First-principles data

[MS-PBEl] SrLaFe2O6 in Fm-3m: E_form = -2.19 eV atom⁻¹
[RPA@r2SCAN] Sn2SSe2Te in P3m1: E_form = -0.35 eV atom⁻¹
[optB86b-vdW] KAcPb2Se4 in I4/mmm: E_form = -1.19 eV atom⁻¹
[PET-MAD-S 1.6 (machine-learned potential)] KNaSe6At2 in R3: E_form = -0.34 eV atom⁻¹